Simulation summary

When monoclinic Zn2Ga2Sn2BiSb5 in C2, No. 5 is calculated with DFT-r2SCAN, the lattice constant a is 6.318 Å, the lattice constant b is 18.79 Å, the lattice constant c is 6.318 Å, the density is 5.869 g/cm³, the mean distance to the nearest neighbour is 2.691 Å and the β of the conventional cell is 90.37 °.

We ran DFT-PBEsol on Cd3ZnSe2Te2 in Amm2 and found that its bulk modulus is 48 GPa.

When tetragonal TiNb3 in P4/mmm, No. 123 is calculated with SG4, the elastic constant C13 is 132.2 GPa, the elastic constant C33 is 231.1 GPa, the elastic constant C44 is 28.44 GPa, the Poisson's ratio (Hill average) is 0.399, the longitudinal speed of sound in a polycrystal is 5.188 km/s and the transverse speed of sound in a polycrystal is 2.128 km/s.

We ran SOGGA on Ga5N2As3 in Imm2 and found that its energy of formation is -0.20 eV per atom.

We ran DFT-r2SCAN on tetragonal IrCuZnSn in I-4m2, No. 119 (remark: without LO-TO splitting) and found that its top optical phonon is 195 cm⁻¹.

We ran BEEF-vdW on tetragonal BeScAlSe4 in I-4, No. 82 and found that its elastic constant C13 is 32.82 GPa, its elastic constant C33 is 48.54 GPa, its elastic constant C44 is 24.09 GPa, its Poisson's ratio (Hill average) is 0.315, its longitudinal speed of sound in a polycrystal is 4.035 km/s and its transverse speed of sound in a polycrystal is 2.099 km/s.

We ran PET-OMAD-S (machine-learned potential) on tetragonal TaNb2Al in P4/mmm, No. 123 and found that its shear modulus (Hill average) is 51.71 GPa, its Young's modulus (Hill average) is 139.0 GPa, its elastic constant C11 is 191.8 GPa, its elastic constant C12 is 150.4 GPa, its elastic constant C13 is 107.7 GPa and its elastic constant C33 is 223.5 GPa.

We ran HSEsol+SOC on tetragonal Sc3ZrAs2 in P-4m2, No. 115 (using the Sc3ZrSb2 cell parameters) and found that its calculated band gap is 0.00 eV.